First-principles data

| formula | symmetry | method | result |
|---|---|---|---|
| tetragonal Rb4Cd3Cl10 | I4/mmm | r2SCAN+rVV10 | Cd–Cl nearest-neighbor distance 2.55 Å; Rb–Cl nearest-neighbor distance 3.22 Å |
| orthorhombic Gd2TeO6 | P212121 | r2SCAN shifted to the HSE06 gap | long-wavelength refractive index 1.92; electronic contribution to the dielectric constant 3.70; refractive index at 589 nm 1.95; zero-frequency electronic birefringence Δn(0) 0.015; birefringence value (Δn) at λ = 589 nm 0.015; Abbe no. 46 |